Crystal & Symmetry & System & Functional & Result \\
\hline
GaZn2CuS4 & I-42m, No. 121 & - & AMSET without the carriers' screening of phonons (r2SCAN's bands fitted to HSE06's, with spin-orbit coupling) & electron mobility at 600 K (AMSET) 107 cm² V⁻¹ s⁻¹; n-type PF_max at 600 K calculated with AMSET 4.6 μW/(cm K²); AMSET thermopower at n = 10¹⁹ cm⁻³ and T = 600 K -192 μV K⁻¹; ZT at optimal n-type doping (T = 600 K, assumed κ_L) 0.23; μ_e (AMSET, 600 K, second-best axis) 105 cm² V⁻¹ s⁻¹; polar optical phonon scattering rate of electrons in the pure crystal at 600 K 68.9 per ps \\
half-Heusler hafnium nickel stannide & F-43m, No. 216 & - & AMSET without the carriers' screening of phonons (r2SCAN's bands fitted to HSE06's, with spin-orbit coupling) & electron mobility at 600 K (AMSET) 134 cm² V⁻¹ s⁻¹; n-type PF_max at 600 K calculated with AMSET 86.9 μW/(cm K²); AMSET thermopower at n = 10¹⁹ cm⁻³ and T = 600 K -399 μV K⁻¹; ZT at optimal n-type doping (T = 600 K, assumed κ_L) 1.90; μ_e (AMSET, 600 K, second-best axis) 134 cm² V⁻¹ s⁻¹; polar optical phonon scattering rate of electrons in the pure crystal at 600 K 30.8 per ps \\
BiCd2O6As & Cmc2_1, No. 36 & - & AMSET without the carriers' screening of phonons (r2SCAN's bands fitted to HSE06's, with spin-orbit coupling) & electron mobility at 600 K (AMSET) 2 cm² V⁻¹ s⁻¹; n-type PF_max at 600 K calculated with AMSET 3.2 μW/(cm K²); AMSET thermopower at n = 10¹⁹ cm⁻³ and T = 600 K -466 μV K⁻¹; ZT at optimal n-type doping (T = 600 K, assumed κ_L) 0.17; μ_e (AMSET, 600 K, second-best axis) 1 cm² V⁻¹ s⁻¹; polar optical phonon scattering rate of electrons in the pure crystal at 600 K 702.3 per ps \\
SnBa2Te3 & C2/c, No. 15 & - & AMSET without the carriers' screening of phonons (r2SCAN's bands fitted to HSE06's, with spin-orbit coupling) & electron mobility at 600 K (AMSET) 14 cm² V⁻¹ s⁻¹; n-type PF_max at 600 K calculated with AMSET 11.2 μW/(cm K²); AMSET thermopower at n = 10¹⁹ cm⁻³ and T = 600 K -412 μV K⁻¹; ZT at optimal n-type doping (T = 600 K, assumed κ_L) 0.49; μ_e (AMSET, 600 K, second-best axis) 3 cm² V⁻¹ s⁻¹; polar optical phonon scattering rate of electrons in the pure crystal at 600 K 325.4 per ps \\
cinnabar-type mercury(II) selenide & P3_221, No. 154 & - & AMSET without the carriers' screening of phonons (r2SCAN's bands fitted to HSE06's, with spin-orbit coupling) & electron mobility at 600 K (AMSET) 30 cm² V⁻¹ s⁻¹; n-type PF_max at 600 K calculated with AMSET 6.6 μW/(cm K²); AMSET thermopower at n = 10¹⁹ cm⁻³ and T = 600 K -281 μV K⁻¹; ZT at optimal n-type doping (T = 600 K, assumed κ_L) 0.29; μ_e (AMSET, 600 K, second-best axis) 24 cm² V⁻¹ s⁻¹; polar optical phonon scattering rate of electrons in the pure crystal at 600 K 167.7 per ps \\
CdMgSi2P4 & I-4, No. 82 & temperature: 600, carriers: electrons, doping: 19 & AMSET, without screening, in r2SCAN with spin-orbit coupling & electron mobility at 600 K (AMSET) 87 cm² V⁻¹ s⁻¹; AMSET thermopower at n = 10¹⁹ cm⁻³ and T = 600 K -285 μV K⁻¹; n-type PF_max at 600 K calculated with AMSET 22.9 μW/(cm K²) \\
ScYSe3 & Pnma, No. 62 & temperature: 600, bands: hse06, carriers: electrons, doping: 19 & AMSET without the carriers' screening of phonons (r2SCAN's bands fitted to HSE06's, with spin-orbit coupling) & electron mobility at 600 K (AMSET) 4 cm² V⁻¹ s⁻¹; μ_e (AMSET, 600 K, second-best axis) 4 cm² V⁻¹ s⁻¹; fraction of electron scattering due to polar phonons in the pure crystal at 600 K 99 %; polar optical phonon scattering rate of electrons in the pure crystal at 600 K 287.7 per ps; electron mobility at n = 10¹⁹ cm⁻³ and 600 K (AMSET) 4 cm² V⁻¹ s⁻¹; AMSET n-type conductivity at 600 K for n = 10¹⁹ cm⁻³ 7 S/cm \\
AgIn5Se8 & P-42m & - & AMSET without the carriers' screening of phonons (r2SCAN's bands fitted to HSE06's, with spin-orbit coupling) & electron mobility at 600 K (AMSET) 106 cm² V⁻¹ s⁻¹; n-type PF_max at 600 K calculated with AMSET 3.9 μW/(cm K²); AMSET thermopower at n = 10¹⁹ cm⁻³ and T = 600 K -166 μV K⁻¹; ZT at optimal n-type doping (T = 600 K, assumed κ_L) 0.20; μ_e (AMSET, 600 K, second-best axis) 111 cm² V⁻¹ s⁻¹; polar optical phonon scattering rate of electrons in the pure crystal at 600 K 94.8 per ps \\
Pt3Ce3Sb4 & I-43d, No. 220 & - & AMSET without the carriers' screening of phonons (r2SCAN's bands fitted to HSE06's, with spin-orbit coupling) & electron mobility at 600 K (AMSET) 6 cm² V⁻¹ s⁻¹; n-type PF_max at 600 K calculated with AMSET 7.6 μW/(cm K²); AMSET thermopower at n = 10¹⁹ cm⁻³ and T = 600 K -117 μV K⁻¹; ZT at optimal n-type doping (T = 600 K, assumed κ_L) 0.41; μ_e (AMSET, 600 K, second-best axis) 6 cm² V⁻¹ s⁻¹; polar optical phonon scattering rate of electrons in the pure crystal at 600 K 32.1 per ps \\
cubic zinc telluride & - & - & AMSET without the carriers' screening of phonons (r2SCAN's bands fitted to HSE06's, with spin-orbit coupling) & electron mobility at 600 K (AMSET) 247 cm² V⁻¹ s⁻¹; AMSET thermopower at n = 10¹⁹ cm⁻³ and T = 600 K -149 μV K⁻¹; μ_e (AMSET, 600 K, second-best axis) 247 cm² V⁻¹ s⁻¹; polar optical phonon scattering rate of electrons in the pure crystal at 600 K 48.6 per ps; fraction of electron scattering due to polar phonons in the pure crystal at 600 K 93 %; AMSET n-type PF_best/PF_worst at 600 K and the optimal doping for the best axis 1.0 \\
AlCdAgTe3 & I-42d, No. 122 & temperature: 600, bands: hse06, carriers: electrons, doping: 19 & AMSET without the carriers' screening of phonons (r2SCAN's bands fitted to HSE06's, with spin-orbit coupling) & electron mobility at 600 K (AMSET) 209 cm² V⁻¹ s⁻¹; μ_e (AMSET, 600 K, second-best axis) 212 cm² V⁻¹ s⁻¹; fraction of electron scattering due to polar phonons in the pure crystal at 600 K 93 %; polar optical phonon scattering rate of electrons in the pure crystal at 600 K 52.5 per ps; electron mobility at n = 10¹⁹ cm⁻³ and 600 K (AMSET) 141 cm² V⁻¹ s⁻¹; AMSET n-type conductivity at 600 K for n = 10¹⁹ cm⁻³ 226 S/cm \\
Tl3NbSe4 & I-43m & - & AMSET without the carriers' screening of phonons (r2SCAN's bands fitted to HSE06's, with spin-orbit coupling) & electron mobility at 600 K (AMSET) 4 cm² V⁻¹ s⁻¹; n-type PF_max at 600 K calculated with AMSET 6.3 μW/(cm K²); AMSET thermopower at n = 10¹⁹ cm⁻³ and T = 600 K -443 μV K⁻¹; ZT at optimal n-type doping (T = 600 K, assumed κ_L) 0.27; μ_e (AMSET, 600 K, second-best axis) 4 cm² V⁻¹ s⁻¹; polar optical phonon scattering rate of electrons in the pure crystal at 600 K 352.0 per ps \\
stannite AZTS & - & - & AMSET without the carriers' screening of phonons (r2SCAN's bands fitted to HSE06's, with spin-orbit coupling) & electron mobility at 600 K (AMSET) 108 cm² V⁻¹ s⁻¹; n-type PF_max at 600 K calculated with AMSET 4.7 μW/(cm K²); AMSET thermopower at n = 10¹⁹ cm⁻³ and T = 600 K -188 μV K⁻¹; ZT at optimal n-type doping (T = 600 K, assumed κ_L) 0.24; μ_e (AMSET, 600 K, second-best axis) 114 cm² V⁻¹ s⁻¹; polar optical phonon scattering rate of electrons in the pure crystal at 600 K 71.4 per ps \\
Sc3InS6 & I41/amd & temperature: 600, bands: hse06, carriers: electrons, doping: 19 & AMSET without the carriers' screening of phonons (r2SCAN's bands fitted to HSE06's, with spin-orbit coupling) & electron mobility at 600 K (AMSET) 25 cm² V⁻¹ s⁻¹; μ_e (AMSET, 600 K, second-best axis) 27 cm² V⁻¹ s⁻¹; fraction of electron scattering due to polar phonons in the pure crystal at 600 K 100 %; polar optical phonon scattering rate of electrons in the pure crystal at 600 K 165.0 per ps; electron mobility at n = 10¹⁹ cm⁻³ and 600 K (AMSET) 21 cm² V⁻¹ s⁻¹; AMSET n-type conductivity at 600 K for n = 10¹⁹ cm⁻³ 33 S/cm \\
chalcopyrite CuBSe2 & I-42d, No. 122 & - & AMSET without the carriers' screening of phonons (r2SCAN's bands fitted to HSE06's, with spin-orbit coupling) & electron mobility at 600 K (AMSET) 166 cm² V⁻¹ s⁻¹; n-type PF_max at 600 K calculated with AMSET 42.8 μW/(cm K²); AMSET thermopower at n = 10¹⁹ cm⁻³ and T = 600 K -310 μV K⁻¹; ZT at optimal n-type doping (T = 600 K, assumed κ_L) 0.76; μ_e (AMSET, 600 K, second-best axis) 188 cm² V⁻¹ s⁻¹; polar optical phonon scattering rate of electrons in the pure crystal at 600 K 22.7 per ps \\
Cd2HgMgTe4 & I-42m, No. 121 & - & AMSET without the carriers' screening of phonons (r2SCAN's bands fitted to HSE06's, with spin-orbit coupling) & electron mobility at 600 K (AMSET) 148 cm² V⁻¹ s⁻¹; n-type PF_max at 600 K calculated with AMSET 3.5 μW/(cm K²); AMSET thermopower at n = 10¹⁹ cm⁻³ and T = 600 K -139 μV K⁻¹; ZT at optimal n-type doping (T = 600 K, assumed κ_L) 0.18; μ_e (AMSET, 600 K, second-best axis) 146 cm² V⁻¹ s⁻¹; polar optical phonon scattering rate of electrons in the pure crystal at 600 K 86.8 per ps \\
ZnLiCsS2 & I-4m2, No. 119 & - & AMSET without the carriers' screening of phonons (r2SCAN's bands fitted to HSE06's, with spin-orbit coupling) & electron mobility at 600 K (AMSET) 20 cm² V⁻¹ s⁻¹; n-type PF_max at 600 K calculated with AMSET 1.9 μW/(cm K²); AMSET thermopower at n = 10¹⁹ cm⁻³ and T = 600 K -229 μV K⁻¹; ZT at optimal n-type doping (T = 600 K, assumed κ_L) 0.10; μ_e (AMSET, 600 K, second-best axis) 23 cm² V⁻¹ s⁻¹; polar optical phonon scattering rate of electrons in the pure crystal at 600 K 286.7 per ps \\
CsInI2 & R-3m & temperature: 600, bands: hse06, carriers: electrons, doping: 19 & AMSET without the carriers' screening of phonons (r2SCAN's bands fitted to HSE06's, with spin-orbit coupling) & electron mobility at 600 K (AMSET) 4 cm² V⁻¹ s⁻¹; μ_e (AMSET, 600 K, second-best axis) 6 cm² V⁻¹ s⁻¹; fraction of electron scattering due to polar phonons in the pure crystal at 600 K 98 %; polar optical phonon scattering rate of electrons in the pure crystal at 600 K 757.5 per ps; electron mobility at n = 10¹⁹ cm⁻³ and 600 K (AMSET) 4 cm² V⁻¹ s⁻¹; AMSET n-type conductivity at 600 K for n = 10¹⁹ cm⁻³ 7 S/cm \\
ZnSr2S3 & Pnma, No. 62 & - & AMSET without the carriers' screening of phonons (r2SCAN's bands fitted to HSE06's, with spin-orbit coupling) & electron mobility at 600 K (AMSET) 12 cm² V⁻¹ s⁻¹; n-type PF_max at 600 K calculated with AMSET 2.7 μW/(cm K²); AMSET thermopower at n = 10¹⁹ cm⁻³ and T = 600 K -294 μV K⁻¹; ZT at optimal n-type doping (T = 600 K, assumed κ_L) 0.14; μ_e (AMSET, 600 K, second-best axis) 10 cm² V⁻¹ s⁻¹; polar optical phonon scattering rate of electrons in the pure crystal at 600 K 306.5 per ps \\
NiCuSbS3 & P2_12_12_1, No. 19 & temperature: 600, carriers: electrons, doping: 19 & AMSET, without screening, in r2SCAN with spin-orbit coupling & electron mobility at 600 K (AMSET) 9 cm² V⁻¹ s⁻¹; AMSET thermopower at n = 10¹⁹ cm⁻³ and T = 600 K -498 μV K⁻¹; n-type PF_max at 600 K calculated with AMSET 14.4 μW/(cm K²) \\
SnCa3F2 & Cmcm, No. 63 & - & AMSET without the carriers' screening of phonons (r2SCAN's bands fitted to HSE06's, with spin-orbit coupling) & electron mobility at 600 K (AMSET) 12 cm² V⁻¹ s⁻¹; n-type PF_max at 600 K calculated with AMSET 12.4 μW/(cm K²); AMSET thermopower at n = 10¹⁹ cm⁻³ and T = 600 K -431 μV K⁻¹; ZT at optimal n-type doping (T = 600 K, assumed κ_L) 0.52; μ_e (AMSET, 600 K, second-best axis) 5 cm² V⁻¹ s⁻¹; polar optical phonon scattering rate of electrons in the pure crystal at 600 K 251.5 per ps \\
chalcopyrite silver indium ditelluride & - & - & AMSET without the carriers' screening of phonons (r2SCAN's bands fitted to HSE06's, with spin-orbit coupling) & electron mobility at 600 K (AMSET) 503 cm² V⁻¹ s⁻¹; AMSET thermopower at n = 10¹⁹ cm⁻³ and T = 600 K -114 μV K⁻¹; μ_e (AMSET, 600 K, second-best axis) 492 cm² V⁻¹ s⁻¹; polar optical phonon scattering rate of electrons in the pure crystal at 600 K 30.9 per ps; fraction of electron scattering due to polar phonons in the pure crystal at 600 K 93 %; AMSET n-type conductivity at 600 K for n = 10¹⁹ cm⁻³ 446 S/cm \\
SnCu2Tl2S4 & Ibam, No. 72 & - & AMSET without the carriers' screening of phonons (r2SCAN's bands fitted to HSE06's, with spin-orbit coupling) & electron mobility at 600 K (AMSET) 12 cm² V⁻¹ s⁻¹; n-type PF_max at 600 K calculated with AMSET 2.4 μW/(cm K²); AMSET thermopower at n = 10¹⁹ cm⁻³ and T = 600 K -284 μV K⁻¹; ZT at optimal n-type doping (T = 600 K, assumed κ_L) 0.13; μ_e (AMSET, 600 K, second-best axis) 11 cm² V⁻¹ s⁻¹; polar optical phonon scattering rate of electrons in the pure crystal at 600 K 355.7 per ps \\
Bi2OS2 & P4/nmm, No. 129 & - & AMSET without the carriers' screening of phonons (r2SCAN's bands fitted to HSE06's, with spin-orbit coupling) & electron mobility at 600 K (AMSET) 59 cm² V⁻¹ s⁻¹; n-type PF_max at 600 K calculated with AMSET 17.2 μW/(cm K²); AMSET thermopower at n = 10¹⁹ cm⁻³ and T = 600 K -327 μV K⁻¹; ZT at optimal n-type doping (T = 600 K, assumed κ_L) 0.72; μ_e (AMSET, 600 K, second-best axis) 89 cm² V⁻¹ s⁻¹; polar optical phonon scattering rate of electrons in the pure crystal at 600 K 136.6 per ps \\
Cd2HgS3 & Cc, No. 9 & - & AMSET without the carriers' screening of phonons (r2SCAN's bands fitted to HSE06's, with spin-orbit coupling) & electron mobility at 600 K (AMSET) 88 cm² V⁻¹ s⁻¹; n-type PF_max at 600 K calculated with AMSET 3.0 μW/(cm K²); AMSET thermopower at n = 10¹⁹ cm⁻³ and T = 600 K -159 μV K⁻¹; ZT at optimal n-type doping (T = 600 K, assumed κ_L) 0.16; μ_e (AMSET, 600 K, second-best axis) 86 cm² V⁻¹ s⁻¹; polar optical phonon scattering rate of electrons in the pure crystal at 600 K 119.3 per ps \\
ordered Mg0.5Hg0.5Te & I-42d, No. 122 & temperature: 600, bands: hse06, carriers: electrons, doping: 19 & AMSET without the carriers' screening of phonons (r2SCAN's bands fitted to HSE06's, with spin-orbit coupling) & electron mobility at 600 K (AMSET) 103 cm² V⁻¹ s⁻¹; μ_e (AMSET, 600 K, second-best axis) 103 cm² V⁻¹ s⁻¹; fraction of electron scattering due to polar phonons in the pure crystal at 600 K 97 %; polar optical phonon scattering rate of electrons in the pure crystal at 600 K 112.1 per ps; electron mobility at n = 10¹⁹ cm⁻³ and 600 K (AMSET) 84 cm² V⁻¹ s⁻¹; AMSET n-type conductivity at 600 K for n = 10¹⁹ cm⁻³ 135 S/cm \\
CdCu2O4 & I4_1/a, No. 88 & - & AMSET without the carriers' screening of phonons (r2SCAN's bands fitted to HSE06's, with spin-orbit coupling) & electron mobility at 600 K (AMSET) 10 cm² V⁻¹ s⁻¹; n-type PF_max at 600 K calculated with AMSET 13.6 μW/(cm K²); AMSET thermopower at n = 10¹⁹ cm⁻³ and T = 600 K -459 μV K⁻¹; ZT at optimal n-type doping (T = 600 K, assumed κ_L) 0.55; μ_e (AMSET, 600 K, second-best axis) 13 cm² V⁻¹ s⁻¹; polar optical phonon scattering rate of electrons in the pure crystal at 600 K 106.9 per ps \\
CuBS2 & I-42d & temperature: 600, carriers: electrons, doping: 19 & AMSET, without screening, in r2SCAN with spin-orbit coupling & electron mobility at 600 K (AMSET) 133 cm² V⁻¹ s⁻¹; AMSET thermopower at n = 10¹⁹ cm⁻³ and T = 600 K -313 μV K⁻¹; n-type PF_max at 600 K calculated with AMSET 34.0 μW/(cm K²) \\
GaMg2CuSe4 & I-42m, No. 121 & - & AMSET without the carriers' screening of phonons (r2SCAN's bands fitted to HSE06's, with spin-orbit coupling) & electron mobility at 600 K (AMSET) 123 cm² V⁻¹ s⁻¹; n-type PF_max at 600 K calculated with AMSET 4.6 μW/(cm K²); AMSET thermopower at n = 10¹⁹ cm⁻³ and T = 600 K -179 μV K⁻¹; ZT at optimal n-type doping (T = 600 K, assumed κ_L) 0.23; μ_e (AMSET, 600 K, second-best axis) 123 cm² V⁻¹ s⁻¹; polar optical phonon scattering rate of electrons in the pure crystal at 600 K 70.1 per ps \\
ZnMg2Se2S & Cmc2_1, No. 36 & - & AMSET without the carriers' screening of phonons (r2SCAN's bands fitted to HSE06's, with spin-orbit coupling) & electron mobility at 600 K (AMSET) 62 cm² V⁻¹ s⁻¹; n-type PF_max at 600 K calculated with AMSET 3.2 μW/(cm K²); AMSET thermopower at n = 10¹⁹ cm⁻³ and T = 600 K -194 μV K⁻¹; ZT at optimal n-type doping (T = 600 K, assumed κ_L) 0.16; μ_e (AMSET, 600 K, second-best axis) 61 cm² V⁻¹ s⁻¹; polar optical phonon scattering rate of electrons in the pure crystal at 600 K 121.1 per ps \\
AuK2Sb & Cmcm, No. 63 & - & AMSET without the carriers' screening of phonons (r2SCAN's bands fitted to HSE06's, with spin-orbit coupling) & electron mobility at 600 K (AMSET) 18 cm² V⁻¹ s⁻¹; n-type PF_max at 600 K calculated with AMSET 4.8 μW/(cm K²); AMSET thermopower at n = 10¹⁹ cm⁻³ and T = 600 K -302 μV K⁻¹; ZT at optimal n-type doping (T = 600 K, assumed κ_L) 0.22; μ_e (AMSET, 600 K, second-best axis) 8 cm² V⁻¹ s⁻¹; polar optical phonon scattering rate of electrons in the pure crystal at 600 K 238.0 per ps \\
ordered Ge0.5Si0.5O2 & I-4, No. 82 & - & AMSET without the carriers' screening of phonons (r2SCAN's bands fitted to HSE06's, with spin-orbit coupling) & electron mobility at 600 K (AMSET) 13 cm² V⁻¹ s⁻¹; n-type PF_max at 600 K calculated with AMSET 1.6 μW/(cm K²); AMSET thermopower at n = 10¹⁹ cm⁻³ and T = 600 K -276 μV K⁻¹; ZT at optimal n-type doping (T = 600 K, assumed κ_L) 0.09; μ_e (AMSET, 600 K, second-best axis) 13 cm² V⁻¹ s⁻¹; polar optical phonon scattering rate of electrons in the pure crystal at 600 K 225.7 per ps \\